DFT results

[HSE06 with spin-orbit coupling] Sc2BiTe in Pbcm: theoretical energy gap = 0.00 eV